PBE gives Al7Cu3Co2Ru2 (P4mm) ((001) in-plane biaxial strain of +0.8%) a unit-cell parameter a of 2.991 Å, a lattice constant c of 20.41 Å, a crystal density of 6.361 g/cm³, a mean nearest-neighbour distance of 2.544 Å, a smallest first-neighbour distance of ruthenium of 2.522 Å and a maximum distance from Ru to its first-shell neighbors of 2.991 Å. PBEsol gives Ge3SiO8 (R-3) (-1.6% uniaxial strain along [1-100]) a harmonic average of the effective mass of holes over crystal directions of 0.901 m_0, a strain-induced change in total energy of 3.091 meV/atom and a stress along the uniaxial loading direction (positive for tension) of -7.406 GPa. HSE06 gives marcasite iron disulfide (Pnnm) ((001) in-plane biaxial strain of -1%) a computed E_g (direct) of 2.713 eV. PBEsol gives a 2D sheet of PtSSe (remark: doubtful) an EA of 4.5 eV. PBE predicts that ruthenium monosilicide (RuSi) (F-43m) has a formation energy from the elements of 0.3 eV/atom. Experimentally, RuSi (phase not stated) has a formation enthalpy of -84.098 kJ/mol. PBEsol gives AlIn3Cu4O8 (P2/m) (under 2 GPa pressure) a conduction-band effective mass of 0.51 m_0. PBEsol predicts that WZrC2 (P4/mmm) has a volume per atom of 11 Å³ per atom. rVV10 gives Cd2SSe (P4/nmm) a volume per atom of 23 Å³ per atom.